Simulation summary

At the PBEsol on rescaled r2SCAN geometries level, an unsupported (110) film with a thickness of 0.72 nm, made of scandium trialuminide [Pm-3m] (5-atomic-layer slab, Al termination on both surfaces, ordered N overlayer adsorbed on the upper one at a coverage of 4.2 atoms/nm²) (remark: not checked against measurements) shows an adsorption energy per N atom relative to ½ N2 (negative = bound, no ZPE) of -1.32 eV.